Computed values

Zr6NiIr5 [Immm]; r²SCAN; Zr 4d partial density of states at the Fermi level per eV per Zr atom: 0.63; Ni 3d partial density of states at the Fermi level per eV per Ni atom: 0.32; Ir 5d partial density of states at the Fermi level per eV per Ir atom: 0.46